With LAK on r²SCAN geometries, we obtain for an O atom (bonded to 1 In, 1 Ga and 2 Zn; 3.77 Å from the defect) at an O vacancy holding one H (charge -1; as H on metal; the missing O was bonded to 1 In, 1 Ga and 2 Zn; nearest metals Ga at 1.9 Å, In at 2.2 Å, Zn at 2.2 Å, Zn at 2.7 Å and Zn at 3.6 Å) in amorphous InGaZnO4 cooled from the melt at 270 K/ps (remark: such values missed their lab check; a learned potential made the glass; it may ionize in a larger cell; metals trap two of the electrons, and in HSE06 such forms are almost never as stable as charge +1) a ¹⁷O quadrupolar coupling constant C_Q of -2.38 MHz.